monoclinic HfO2 (P21/c), Ba on Hf's site next to interstitial F, charge 0, spin 1/2, about C1 symmetry, nucleus: Ba with 1 F at 2.40 Å and 7 O at 2.41 to 2.70 Å, part of the defect, 2.43 Å from the atom with the most spin by DFT-HSE06 (remark: a lower, rearranged state exists; the isotropic part lacks core polarization) -> principal ¹³⁷Ba hyperfine value (smallest in size) 40.8 MHz, principal ¹³⁷Ba hyperfine value (middle in size) 41.4 MHz, principal ¹³⁷Ba hyperfine value (largest in size) 200 MHz